crystal; case; functional; remark; result
Al-terminated RuAl(100) surface with one Al atom at 5.8 Å depth replaced by I; -; r2SCAN+rVV10 on rescaled rev-vdW-DF2 geometries; the same calculation in rev-vdW-DF2 missed its lab check on pure metals; substitution energy ΔE_sub (I source: HI gas minus 0.5 H₂, Al sink: solid Al) 3.24 eV
Al on W's site in amorphous Ni55W45; mean over sites; DFT (r2SCAN); "not checked against measurements; a learned potential made the glass; only 1 site gave a value"; substitution energy relative to bulk Al and bulk W -0.61 eV